Calculated properties

HSE06+D3 gives C4H10Cl2N10Zn in #15 (ε_biax = +3.6% in the (001) plane, all other strains zero) (remark: doubtful: two programs disagree under rVV10) an electron effective mass of 4.11 m0.
GGA-PBEsol gives V2PbSrO8 in #147 (remark: doubtful) an electron effective mass of 5.57 m0.
r2SCAN+D3(BJ) gives C6H14S5 in #5 (pressurized to 3 GPa) an electron effective mass of 1.06 m0.
r2SCAN+D3(BJ) gives C6H12Te2 in #2 an electron effective mass of 2.76 m0.
LAK predicts that Ge2H12B2N2 in #14 has an electron effective mass of 0.71 m0.
r²SCAN gives Zn5MgO6 in #21 (ε_biax = +0.8% in the (010) plane) an electron effective mass of 0.23 m0.
r2SCAN+D4+SOC gives C6H6N2O2Te in #2 (pressurized to 0.5 GPa) an electron effective mass of 2.08 m0.
LDA predicts that C3H3BrN2O3 in #11 has an electron effective mass of 4.58 m0.
mTASK predicts that PbZrSn2O6 in #99 has an electron effective mass of 0.36 m0.
r2SCAN+D4 gives C8H4N2S2 in P21/c (at 1.5 GPa) (remark: doubtful) an electron effective mass of 4.05 m0.
GGA-PBEsol gives NbTaNa2O6 in #44 an electron effective mass of 0.43 m0.
GFN1-xTB (tight binding) predicts that Ge5Si2 in #160 (pressurized to 1.5 GPa) (remark: doubtful: the gap is so narrow that the bands may be inverted) has an electron effective mass of 0.27 m0.
GFN1-xTB (tight binding) predicts that AlB4N5 in #119 (ε_biax = -1% in the (100) plane) (remark: doubtful) has an electron effective mass of 2.19 m0.
GGA-PBEsol predicts that Ba4SbI5 in #71 (in the Ba4AsI5 lattice) has an electron effective mass of 0.38 m0.
LDA gives C5H10N2Te2 in #15 (pressurized to 2 GPa) an electron effective mass of 1.43 m0.
HSE06+D3(BJ) gives PoSe2 in #12 (remark: doubtful) an electron effective mass of 0.11 m0.
GGA-PBEsol gives theta-aluminum(III) oxide in #12 (+2.4% axial strain in the [100] direction) an electron effective mass of 0.37 m0.
LDA predicts that Sn4Ca2Se3S3 in #10 (remark: doubtful: the gap is so narrow that the bands may be inverted) has an electron effective mass of 0.15 m0.
r2SCAN+D4 predicts that delafossite LaCuO2 in R-3m (-0.8% biaxial strain in the (10-10) plane) has an electron effective mass of 0.71 m0.
HSE03 predicts that C10H8I2N2Pt in #15 (remark: doubtful) has an electron effective mass of 2.74 m0.
LDA predicts that NiAs-type MgTe in P63/mmc (+1% uniaxial strain along [1-100]) has an electron effective mass of 0.26 m0.
Experiment gives unstrained InSe (phase not stated) an electron mass of 0.143 m_e. optPBE-vdW gives indium(II) selenide (InSe) in #12 (ε_biax = -1.5% in the (100) plane, all other strains zero) an electron effective mass of 0.22 m0.
MS2 predicts that Hf2SrBaO6 in #123 has an electron effective mass of 0.47 m0.
r²SCAN predicts that Pb5S2SeTe2 in #107 (pressurized to 0.5 GPa) has an electron effective mass of 0.85 m0.
r²SCAN gives Zn4S2SeTe in Aem2 an electron effective mass of 0.15 m0.
GGA-PBEsol gives disilver dimolybdate (Ag2Mo2O7) in #2 (remark: doubtful) an electron effective mass of 1.54 m0.
GGA-PBEsol gives V2LuLaO8 in #119 (ε_biax = -2.4% in the (100) plane) an electron effective mass of 1.13 m0.
TM gives In2Mg2O5 in P-3m1 an electron effective mass of 0.26 m0.
HSE gives orthorhombic ZnSiN2 in Pna21 (+3% shear strain between [001] and [100]) an electron effective mass of 0.35 m0.
HSE predicts that Ag4Y4Se3STe4 in #6 (+5.4% shear, axes [001] and [010]) (remark: doubtful) has an electron effective mass of 0.55 m0.
r²SCAN predicts that Mo2TiHfO10 in #2 (+0.8% axial strain in the [001] direction) has an electron effective mass of 1.17 m0.
GLLB-SC gives Ge2SeTe in Pmn21 (+1.2% biaxial strain in the (010) plane) an electron effective mass of 0.33 m0.